Simulation summary

Cs2NaPbBr5 in Cmc21; r2SCAN+rVV10; bromine 4p band centre (filled states only, valence band top at zero) -0.99 eV
Ho2Ni2Al in Immm; r2SCAN meta-GGA; bulk elastic modulus 100 GPa